## β-Si₃N₄, under +2.25% shear between [0001] and [112̄0]
GFN1-xTB (tight binding) results
E(ε) − E(0): 1.281 meV per atom
stress in shear: 1.609 GPa

## ordered In₀.₅Ga₀.₅Se in I222, no. 23
DFT-PBEsol results
V/N: 24.4 A^3/atom

## MgSnN₂ in P3m1, no. 156
DFT-PBEsol results
frequency of the lowest Γ-point optical mode (negative values denote imaginary frequencies): 125.5 cm⁻¹

## ordered Sb₀.₅P₁.₅Ga in Imm2, no. 44
DFT-PBEsol results
V/N: 21.3 A^3/atom